Simulation summary

rev-vdW-DF2//r²SCAN+rVV10 predicts that a full inhibitor layer of hexamethyldisilazane (bound by SiMe3(NHSiMe3) → Si2C6H18N* + ½ H2) on bare Cu(111) (1.48 nm² cell, 2.7 molecules per nm²) (remark: r2SCAN+rVV10 missed its lab check on layers' densities and losses; the full layer is unfavourable at 200 °C and 100 Pa; this layer may not form) has a mean reaction energy per molecule of 0.13 eV and a ΔEr of re-attaching the weakest-held molecule of -0.08 eV.